HfZrGe2O8 [Cm] by r2SCAN+rVV10 (remark: doubtful: it includes the strain energy of another functional's geometry) -> formation enthalpy -2.80 eV per atom
Cu2ZnSiSSe3 [Cm], Cm atomic arrangement with 50% mixed pairs by PET-OMAD-S (machine-learned potential) -> formation enthalpy -0.43 eV per atom
Mg4As2N [I4/mmm] by TM -> formation enthalpy -0.63 eV per atom
Y2ScAlO6 [C2/m] by WC -> formation enthalpy -3.59 eV per atom
Au2AlAsSe4 [I-4] by r2SCAN meta-GGA -> formation enthalpy -0.18 eV per atom
HfZr2TiS8 [C222] by GGA-PBEsol -> formation enthalpy -1.39 eV per atom
Ru3CuCo3 [R3m] by r2SCAN meta-GGA (remark: doubtful) -> formation enthalpy 0.21 eV per atom
NbPt [P2/m] by MACE-MPA-0 (machine-learned potential) -> formation enthalpy -0.64 eV per atom
Nb5In2Sn [I4/mmm] by SevenNet-l3i5 (machine-learned potential) -> formation enthalpy -0.05 eV per atom
MnFePdNi5 [Amm2] by r2SCAN+rVV10 -> formation enthalpy -0.17 eV per atom
LuAsO4 [P4/nbm] by GGA-PBEsol -> formation enthalpy -2.39 eV per atom
Sr2Pd3ZnGe4 [P-4m2] by HSE06 hybrid DFT -> formation enthalpy -0.67 eV per atom
Y4SeO2 [R-3m] by GGA-PBEsol -> formation enthalpy -2.14 eV per atom
Cu5GaAl4 [P4/mmm] by GGA-PBEsol -> formation enthalpy -0.13 eV per atom
Fe4Co5 [I4/mmm] by optB88-vdW (remark: doubtful: it includes the strain energy of another functional's geometry) -> formation enthalpy 0.01 eV per atom
LaSe5 [Cmcm] by rev-vdW-DF2 -> formation enthalpy -0.69 eV per atom
NiSnPd3Al [P-6m2] by PET-OMat-S (machine-learned potential) -> formation enthalpy -0.49 eV per atom
Pb3S2Te [P-3m1], P-3m1 atomic arrangement with 17% mixed pairs by HSE06 hybrid DFT -> formation enthalpy -0.50 eV per atom
Hf2TaNiSi4 [Pmm2] by HSE06 hybrid DFT (remark: doubtful: it includes the strain energy of another functional's geometry) -> formation enthalpy -0.38 eV per atom
Al2Ga2NAs3 [P3m1] by HSE06 hybrid DFT (remark: doubtful: it includes the strain energy of another functional's geometry) -> formation enthalpy -0.36 eV per atom
Nb6Ni7 [R-3m] by vdW-DF2 (remark: doubtful: it includes the strain energy of another functional's geometry) -> formation enthalpy -0.15 eV per atom
Zr3TaMn8 [R3m], magnetic ordering: ferromagnetic by GGA-PBEsol -> formation enthalpy -0.23 eV per atom
Zn2N [P42/mnm] by RPA@r2SCAN -> formation enthalpy 0.32 eV per atom
Hf6ZrTiN2 [P4/mmm] by r2SCAN meta-GGA -> formation enthalpy -0.77 eV per atom